DFT results

crystal  space group  system  method  remark  result
TaN  #225  shear plane (001), shear direction [110], remaining stresses zero  r2SCAN  in r2SCAN the structure is unstable, or nearly so, even before it's strained  shortest Ta-N distance (among the unstrained crystal's neighbours, at the highest stress) 2.18 Å; longest Ta-N distance (among the unstrained crystal's neighbours, at the highest stress) 2.46 Å
gaseous Ta(NH2)5⁻  -  doublet, anion of: pentaamidotantalum  ωB97X-D3(BJ)  -  shortest Ta-N distance (center to ligand) 2.051 Å; longest Ta-N distance (center to ligand) 2.096 Å; smallest N-Ta-N angle 88 degrees; largest N-Ta-N angle 171 degrees
gaseous Ta(NMe2)5  -  name: pentakis(dimethylamido)tantalum (PDMAT)  ωB97X-D3(BJ)  -  shortest Ta-N distance (center to ligand) 1.989 Å; longest Ta-N distance (center to ligand) 2.040 Å; smallest N-Ta-N angle 86 degrees; largest N-Ta-N angle 161 degrees
gaseous Ta(NEt2)2⁺  -  singlet, rearranged, cation of: bis(diethylamido)tantalum  ωB97X-D3(BJ)  a ground state's spin is unsure  shortest Ta-N distance 1.921 Å
gaseous [Ta(NH2)5]2  -  -  PBE0-D3(BJ)  -  shortest Ta-N distance (centre to ligand) 1.996 Å; longest Ta-N distance (centre to ligand) 2.291 Å; intrinsic atomic orbital charge on the central Ta 1.66 e; Bader charge on the central Ta 2.86 e; distance between the two central atoms 3.564 Å